When LiInS (lithium indium sulfide) (Cmcm, No. 63) is calculated with DFT-r2SCAN, the atomic volume is 23 Å³/atom.

We ran PET-MAD-S 1.6 (machine-learned potential) on LaAl$_2$C$_2$ (lanthanum aluminum carbide) (P$\bar{3}$m1, No. 164) and found that its atomic volume is 14 Å³/atom.